Simulation summary

formula & symmetry & system & experiment & functional & remark & formation energy from the elements [eV atom⁻¹] \\
\hline
β-trimagnesium diarsenide & P-3m1, no. 164 & - & Mg3As2 (cubic, Ia-3): formation enthalpy -421 kJ/mol & PET-MAD-S 1.6 (machine-learned potential) & - & -0.76 \\
FeNi & Pm-3m, no. 221 & - & - & SevenNet-0 (machine-learned potential) & - & 0.03 \\
As6B5In & Cm, no. 8 & - & - & r²SCAN & doubtful: it includes the strain energy of another functional's geometry & 0.05 \\
Au5Cu3Sn8 & P-3m1, no. 164 & - & - & PBEsol & - & -0.17 \\
EuLi2 & Fd-3m, no. 227 & - & - & PBEsol & - & 0.02 \\
AsIn3P2 & P3m1, no. 156 & - & - & LDA & - & -0.21 \\
MoO12Te3 & Im-3m, no. 229 & - & - & PBE & doubtful: it includes the strain energy of another functional's geometry & -0.97 \\
HfSSe3V & Pm, no. 6 & - & - & PBE+D3(BJ) & - & -1.03 \\
Cd3ZnTe4 & Pm & - & - & LDA & doubtful: it includes the strain energy of another functional's geometry & -0.33 \\
C2SiTi & P3m1, no. 156 & P3m1 ordering, 38% unlike pairs & - & revPBE & doubtful: it includes the strain energy of another functional's geometry & -0.13 \\
MoNbS2Se2 & P3m1, no. 156 & P3m1 ordering, 20% unlike pairs & - & LDA & - & -0.98 \\
As2O9Si3 & P63/m, no. 176 & - & - & PBE+D3 & - & -2.09 \\
Mg6SSe3Te2 & P3m1, no. 156 & - & - & PBEsol & - & -1.09 \\
AlInN4Sc2 & P3m1, no. 156 & - & - & PET-OMat-S (machine-learned potential) & - & -1.14 \\
SSe5Sn3 & P3m1, no. 156 & - & - & MACE-MPA-0 (machine-learned potential) & doubtful: it includes the strain energy of another functional's geometry & -0.33 \\
CoBi2TiO6 & C2/c & - & - & PBE+U & - & -2.11 \\